DFT results

formula  space group  system  functional  remark  result
Mn23C6  Fm-3m  at 1.5 GPa  r²SCAN  doubtful  net magnetization 1.05 μ_B/atom
InBiS2  C2/c  -  MACE-MPA-0 (machine-learned potential)  -  Voigt–Reuss–Hill shear modulus 21.41 GPa; VRH Young's modulus 57.48 GPa; Poisson's ratio (Hill) 0.343; speed of sound (longitudinal, polycrystalline) 3.796 km s⁻¹; isotropic aggregate V_S 1.857 km s⁻¹; θ_D from elastic constants 209.8 K
Li2CdSiTe4  I-42m  -1.5% uniaxial strain along [001]  r²SCAN  -  strain-induced change in total energy 0.593 meV atom⁻¹; uniaxial stress (tension positive) -0.374 GPa
Sn3Mg2Se2Te3  Immm  -1.5% biaxial strain in the (001) plane  PBEsol  -  V/N 26.8 Å3/atom
MgLu2S3  P-3m1  -  PBEsol  -  second-order elastic constant C33 142.3 GPa; second-order elastic constant C44 70.27 GPa; Poisson's ratio (Hill) 0.278; speed of sound (longitudinal, polycrystalline) 4.765 km s⁻¹; isotropic aggregate V_S 2.644 km s⁻¹; θ_D from elastic constants 332.1 K
perovskite KNiF3  -  -  PBEsol  -  ΔE_f -2.17 eV per atom
CoCu3  Cmcm  spins parallel  PBEsol+SOC  -  electronic density of states near the Fermi level (within about 0.4 eV) 0.759 states/eV per atom; maximum site-projected spin moment 1.460 μB; largest magnitude of the atomic orbital moment μ_L 0.083 μB
Pb2TiO4  I4/mmm  at 3 GPa  PBEsol  -  V/N 13.5 Å3/atom